DFT results

Q: What does HSE06 give for Cd on Ge's site in rutile GeO2 (P42/mnm) (charge -1, spin 1/2, about D2h symmetry, nucleus: Ge with 6 O at 1.79 to 1.93 Å, 3.48 Å from the atom with the most spin, mean of 4 alike)?
A: The e²qQ/h of ⁷³Ge is 41.4 MHz, the asymmetry parameter η is 0.30 and the Voronoi atomic spin population ρ is 0.000 electrons.